fragmentation of gaseous Si(SiH₃)Cl₃⁺ to Si(SiH₃)Cl₂⁺ and a neutral Cl atom by ωB97M-V//ωB97X-D3(BJ) (remark: not checked against measurements) => dissociation energy at 0 K 2.06 eV
the gas-phase dissociation WF2(OH)⁻ → WF2⁻ + OH by ωB97M-V//ωB97X-D3(BJ) (remark: not checked against measurements; a ground state's spin is unsure) => dissociation energy at 0 K 4.31 eV
bond cleavage in isolated Zn(GeH₃)Cl⁻ giving ZnCl + GeH₃⁻ by ωB97M-V//ωB97X-D3(BJ) (remark: not checked against measurements) => dissociation energy at 0 K 2.02 eV
gas-phase dissociation Co(C2Me2)(CO)(NO)⁻ → Co(C2Me2)(CO)⁻ + NO, C2Me2: 2-butyne by ωB97M-V//ωB97X-D3(BJ) (remark: not checked against measurements; the double hybrid and the other functionals disagree; spin-contaminated; a ground state's spin is unsure) => dissociation energy at 0 K 1.78 eV
the gas-phase dissociation Au(C2H4)⁻ (in loosely held pieces) → Au⁻ + C2H4 by ωB97M-V//ωB97X-D3(BJ) (remark: not checked against measurements; unsure, as CCSD(T) disagrees) => dissociation energy at 0 K 0.18 eV
dissociation of Au(PH₃)⁺ into Au and PH₃⁺ in the gas phase by ωB97M-V//ωB97X-D3(BJ) (remark: not checked against measurements) => dissociation energy at 0 K 4.14 eV
the gas-phase dissociation WCl2Br3⁺ → WCl2Br2 + Br⁺ by ωB97M-V//ωB97X-D3(BJ) (remark: not checked against measurements; far from the other functionals) => dissociation energy at 0 K 4.98 eV
the gas-phase dissociation SiH2(NiPr2)⁻ → SiH(NiPr2) + H⁻ by ωB97M-V//ωB97X-D3(BJ) (remark: not checked against measurements) => dissociation energy at 0 K 2.44 eV